cubic RuAl [Pm-3m], Ge_Al defect, rich conditions defined by equilibrium with the elemental solids or by vacancy formation energies falling to zero, other intermetallic or compound phases disregarded; RPBE on r2SCAN geometries (remark: not checked against measurements); solution energy of Ge under Ru-rich conditions, relative to bulk Ge -0.76 eV; solution energy of Ge under Al-rich conditions, relative to bulk Ge 0.51 eV